DFT results

Formula; Space group; Functional; Result
cubic C3 Ge1 Si4; P-43m; PBE; atomic volume 13 Å³ per atom
GeSi15; Amm2; GFN1-xTB (tight binding); me* 0.35 m_e